[hybrid DFT (HSE06)] YSi₃ [I4/mmm], Yb(Y) center (site 1 of 2), sublattice concentration 1/8: density of states within about 0.4 eV of the Fermi level = 0.286 states/eV per atom
[DFT (LDA)] Ti₆Rh₇Al₁₆ [Fm-3m]: density of states within about 0.4 eV of the Fermi level = 0.575 states/eV per atom
[hybrid DFT (HSE06)] Ca4Bi2Sb [I-42d], Cd substituting for Bi, 1 in 8: density of states within about 0.4 eV of the Fermi level = 0.331 states/eV per atom
[DFT (LDA)] TaCuGe₂ [P4/nmm]: density of states within about 0.4 eV of the Fermi level = 0.274 states/eV per atom